At the r²SCAN+D4 level, Sb substituting for Zn in CdHg2ZnTe4 (P-42m) (1 in 4) (remark: doubtful) shows a substitution energy of 2.38 eV.

According to HSE06, Fe at the Al position in zinc blende aluminum arsenide (No. 216) (1 in 27) (remark: doubtful: it includes the strain energy of another functional's geometry) has a substitution energy of 1.74 eV.

At the PET-OMAD-S (machine-learned potential) level, Rh at the Ta position in rock salt tantalum monocarbide (1 in 16) shows a substitution energy of 3.84 eV.

According to r²SCAN+D3(BJ)-ATM, O at the Se position in 2H-niobium diselenide (1 in 16) (remark: doubtful: the cells may differ in a second way, such as a distortion that only some of them made, so their differences needn't come from the stated change) has a substitution energy of -2.00 eV.

At the TM level, In at the Al position (next to 1 N) in Al8C3N4 (No. 166) (1 in 24) (remark: doubtful: it includes the strain energy of another functional's geometry) shows a substitution energy of 2.68 eV.

At the r²SCAN+D3(BJ) level, Lu at the Hf position in HfTaSe2Te2 (No. 10) (1 in 4) shows a substitution energy of -0.82 eV.

According to GGA-PBEsol, Cr substituting for V (8-fold site) in V5BGe3 (P63/mcm) (1 in 20) has a substitution energy of 0.67 eV.

At the r²SCAN+SOC level, Ag at the Cu position (next to 2 Co, 6 Cu and 6 Ti) in Ti4CoCu3 (No. 99) (1 in 12) (remark: doubtful: it includes the strain energy of another functional's geometry) shows a substitution energy of 0.51 eV.

At the HSE06 level, Y at the Hf position in HfNb3O6 (No. 148) (1 in 4) shows a substitution energy of 0.60 eV.

According to HSE06, Sb at the Si position in SiO2 (silicon dioxide) (No. 182) (1 in 12) (remark: doubtful: it includes the strain energy of another functional's geometry) has a substitution energy of 7.10 eV.

According to OFR2, Ta at the Ti position in LT-TiPtGe (1 in 8) has a substitution energy of 1.88 eV.

At the GGA-PBEsol level, Rh at the In position in zinc blende indium(III) nitride (1 in 16) shows a substitution energy of 3.11 eV.

According to PET-MAD-S 1.6 (machine-learned potential), Sr substituting for Ta in 2H-TaSe2 (P63/mmc) (1 in 8) (remark: doubtful: it includes the strain energy of another functional's geometry) has a substitution energy of 1.30 eV.

At the GGA-PBEsol level, Zn at the Ga position in MgHfRhGa (No. 216) (1 in 8) shows a substitution energy of 0.31 eV.

According to GGA-PBEsol, Zn at the Pd position in Ti6PdAu (No. 200) (1 in 4) has a substitution energy of 0.82 eV.

According to MS-B86bl, Pb at the Sn position in TaSn2S4Se2 (No. 164) (1 in 8) (remark: doubtful: it includes the strain energy of another functional's geometry) has a substitution energy of 1.42 eV.